First-principles data

We ran transition-state theory on r2SCAN+rVV10 on methoxo(methyl)bis(methylcyclopentadienyl)hafnium adsorbed on low-cristobalite SiO2(101) carrying 4.9 surface-bound Cl per nm² (1.63 nm² cell, gas at 10 Pa) (remark: not checked against measurements) and found that its log₁₀ of the equilibrium fractional surface coverage of the undissociated molecule at 250 °C, reactions excluded is -9.1.
When the reaction CoCp(CO)2 → Co(C5H5)(CO)* + CO (CoCp(CO)2 = dicarbonyl(cyclopentadienyl)cobalt) on TiN(111) with θ(O) = 1 at the next N sites and θ(H) = 1/3 on top of the O (0.93 nm² cell) is calculated with RPBE//r2SCAN+rVV10 (remark: r2SCAN+rVV10 missed its lab check on barriers; a lower path may exist; a structure isn't fully relaxed), the activation barrier relative to the adsorbed state is 2.36 eV and the transition-state energy relative to the separated reactants is 2.49 eV.
When the reaction [C6H5O3P]H* + MoCl5 → [C6H5O3P]MoCl4* + HCl at a full inhibitor layer of phenylphosphonic acid (bound by PhPO3H2 + OH* → PC6H6O3* + H2O; 3.6 per nm²) on amorphous Al2O3 with 7.2 OH per nm² (1.11 nm² cell) is calculated with r2SCAN+rVV10 (remark: one patch of a glass that a learned potential made; the slab has a lower form), the transition-state H–Cl distance (reacting atoms) is 1.42 Å, the transition-state Mo–O distance (reacting atoms) is 2.08 Å, the transition-state O–H distance (reacting atoms) is 1.42 Å and the transition-state Mo–Cl distance (reacting atoms) is 2.53 Å.
We ran transition-state theory on rev-vdW-DF2//r2SCAN+rVV10 on triisobutylaluminium adsorbed on a full inhibitor layer of aniline (bound by aniline → C6H6N* + ½ H2; 2.7 per nm²) on clean W(110) surface (1.48 nm² cell) (remark: not checked against measurements; with estimated vibrations) and found that its Arrhenius activation energy of molecular desorption at 250 °C is 1.27 eV, its log10 of the first-order rate constant for molecular desorption in s⁻¹ at 150 °C is 5.5, its log10 of the first-order rate constant for molecular desorption in s⁻¹ at 250 °C is 8.5 and its log10 of the first-order rate constant for molecular desorption in s⁻¹ at 350 °C is 10.4.